Simulation summary

Compound, Space group, System, Theory, Remark, Result
CuPt-ordered GaP0.5As0.5, R3m, +3% uniaxial strain along [0001], GFN1-xTB (tight binding), without LO-TO splitting, highest phonon wavenumber at q = 0 (without LO–TO splitting) 287 cm^-1
ZnCa3Se4, Pm-3m, -, PBEsol, -, lowest zone-center optical phonon frequency (negative if imaginary) -105.5 cm^-1
Al2Cu2Pd2Au3, P3m1, "+1.5% uniaxial strain along [0001], other dimensions held", EAM (force field), -, E_strain 1.834 meV atom⁻¹; uniaxial stress σ (positive in tension) 2.471 GPa
2H-GaAgO2, -, -2.4% biaxial strain in the (0001) plane, PBE, -, CBM effective mass 0.30 m₀
ordered PtSe1.75Te0.25, Cm, -, r2SCAN+D3(BJ), -, cell volume per atom 21.3 Å3/atom
PbCa3F8, Cmmm, -3% biaxial strain in the (001) plane, PBEsol, -, computed band gap 5.17 eV
Na2MnZnAs2, P-4m2, -, PBE, -, hole effective mass mh* harmonically averaged over directions 0.305 m₀; max. atomic spin moment ms 3.750 μB
Ni2PdCo2Fe5, P4/mmm, at 6 GPa, PBEsol, -, magnetic moment per atom 1.89 μB/atom